Computed values

Q: What does optB88-vdW//rev-vdW-DF2 give for the dissociation of adsorbed AlH2(N(CH3)3) into adsorbed AlH2 and adsorbed N(CH3)3 on Al-terminated Al3Ti(110) (remark: this method puts whole depositions too far uphill)?
A: The reaction energy (each species adsorbed separately) is 0.07 eV.

Q: What does HSE06 on r2SCAN geometries give for a Zn atom (bonded to 4 O at 1.91 to 2.03 Å) in non-crystalline InGaZnO4 formed by cooling at 270 kelvin per picosecond (defect-free, quenched sample 6) (remark: such values missed their lab check; a learned potential made the glass)?
A: The quadrupole coupling C_Q of ⁶⁷Zn is 14.0 MHz.

Q: What does scalar-relativistic r2SCAN give for a free pair of neutral arsenic and niobium atoms (lowest electronic state found, classical scattering by the repulsive part of the potential, by centre-of-mass energy) (remark: not checked against measurements)?
A: The momentum-transfer cross section (at 100 eV) is 4.50 Å², the momentum-transfer cross section (at 300 eV) is 2.78 Å², the momentum-transfer cross section (at 1000 eV) is 1.48 Å² and the momentum-transfer cross section (at 3000 eV) is 0.797 Å².

Q: What does r2SCAN-D4//ωB97X-D3(BJ) give for the gas-phase dissociative ionization e⁻ + SnMe2(vinyl) → SnMe(vinyl) + CH3⁺ + 2 e⁻ (remark: not checked against measurements)?
A: The thermochemical threshold energy at 0 K is 11.70 eV.

Task: estimate the r2SCAN+rVV10 result for an unsupported 3-cation-layer HfO2 (111) slab cleaved from the centrosymmetric orthorhombic Pbcn phase (indexed on a 4.9 × 5.7 × 5.2 Å cell, bare) (remark: not checked against measurements; it may have no barrier to the lower form; only metastable; the k-mesh can miss a band edge).
Answer: ionisation energy (mean of both faces) 7.04 eV, electron affinity (mean of both faces) 2.48 eV and calculated band gap (counting any surface states) 4.56 eV

Task: estimate the r2SCAN with semicore states result for an O atom (bonded to 1 In, 1 Ga and 1 Zn at 1.85 to 2.15 Å) in amorphous indium gallium zinc oxide with an atomic ratio of In:Ga:Zn = 4:1:1 (defect-free, quenched sample 2) (remark: such values missed their lab check; a learned potential made the glass).
Answer: quadrupole coupling C_Q of ¹⁷O 4.69 MHz

Task: estimate the harmonic transition-state theory on rev-vdW-DF2 result for the reaction Al(Me-amd)I* → Al(Me-amd)* + I* on Al-terminated θ-CuAl2(001) (Me-amd: N,N'-dimethylacetamidinate) (remark: this method missed its lab check on barriers).
Answer: log10 of the forward rate constant in s⁻¹ (200 °C) 8.3, log10 of the forward rate constant in s⁻¹ (300 °C) 9.1, log10 of the forward rate constant in s⁻¹ (400 °C) 9.7 and log10 of the backward rate constant in s⁻¹ (300 °C, per site at unit coverages) 10.9

Task: estimate the DFT-r2SCAN result for the polar o-phase of ZrO2 (Pca2₁) ((111) film at 0% biaxial strain, uniform polarization reversal with the polar and spacer layers swapping roles) (remark: the same calculation in r2SCAN+rVV10 missed its lab check; real films switch at far lower fields).
Answer: intrinsic coercive field from the path's steepest slope (forward) 10.2 MV/cm and intrinsic coercive field from the path's steepest slope (backward) 10.6 MV/cm

Task: estimate the r2SCAN+rVV10//rev-vdW-DF2 result for the reaction Al(C2H5)2* + NiCl2* → Al(C2H5)2Cl* + NiCl* on the Al/Ni-terminated NiAl(110) surface (remark: this method puts whole depositions too far uphill).
Answer: reaction energy (each species adsorbed separately) 0.06 eV

Task: estimate the ωB97M-V/C-PCM//B3LYP-D4 result for the aqueous cleavage of the Si-O bond of Si(CH3)(OH)2-OH (a cluster model of a low-k organosilicate) by HF2⁻ (3 further explicit waters, etchant at 1 mol/L, associative path) (remark: this method missed its lab check).
Answer: Gibbs energy barrier at 25 °C (largest rise from the reactants or any minimum reached first) 66.9 kJ/mol and log10 of the Eyring rate per bond in s⁻¹ (25 °C, 1 mol/L of etchant) 1.1

Task: estimate the transition-state theory on r2SCAN-D4//PBE0-D3(BJ) result for the gas-phase reaction BiMe3 + HF → BiMe2F + CH4 (remark: not checked against measurements; the barrier from the reactants' complex may be much higher).
Answer: log10 of the rate per molecule in s⁻¹ under 100 Pa of the co-reactant (200 °C) -5.2, log10 of the rate per molecule in s⁻¹ under 100 Pa of the co-reactant (300 °C) -3.7 and log10 of the rate per molecule in s⁻¹ under 100 Pa of the co-reactant (400 °C) -2.6

Task: estimate the DFT-r2SCAN result for rhombohedral aluminum oxide (Al2O3) in R-3c, rhombohedral (corundum-type structure, in tension along [0001], other stresses relaxed).
Answer: volume change (at 1% tensile strain) 0.6 %, volume change (at 2.5% tensile strain) 1.6 %, volume change (at 5% tensile strain) 3.4 %, volume change (at 7.5% tensile strain) 5.2 %, volume change (at 10% tensile strain) 7.1 % and volume change (at 12.5% tensile strain) 9.0 %